DFT results

Calculations on the (001) surface of YNbO4 (space group P21) (15.8 Å film) with PBE0@PBE yield an ionization potential of 5.12 eV. With HSE06@PBE, we obtain for a (11-20)-oriented MgCd2ZnS4 surface (space group P3m1) (8.0 Å thick film) an ionization potential of 6.85 eV. With PBE0@PBE, we obtain for a (010)-oriented Mg2CdO3 surface (space group Immm) (6.7 Å thick film) an ionization potential of 6.63 eV. With DFT-PBE, we obtain for a (110)-oriented caesium hexafluorosilicate surface (space group Fm-3m) (12.5 Å thick film) an ionization potential of 7.71 eV.